Computed values

amorphous InGaZnO4 of low density (5.53 g/cm³), O atom (neighbours Zn at 1.95 Å (which has 3 O), Zn at 2.06 Å (4 O), In at 2.14 Å (6 O), In at 2.14 Å (5 O); 2.73 Å from the defect) at an O vacancy (charge +1; the missing O was bonded to 2 In, 1 Ga and 1 Zn; nearest metals Ga at 1.7 Å, Zn at 2.0 Å, In at 2.5 Å, In at 2.9 Å and Ga at 3.2 Å) by HSE06 on r2SCAN geometries (remark: not checked against measurements; a learned potential made the glass; this form is never the stable one in HSE06) → ¹⁷O isotropic hyperfine coupling constant -58.2 MHz, principal ¹⁷O HFCC (smallest in magnitude) -48.9 MHz, principal value of A(¹⁷O) with the second-largest magnitude -49.4 MHz, largest-magnitude principal component of the oxygen-17 hyperfine interaction -76.4 MHz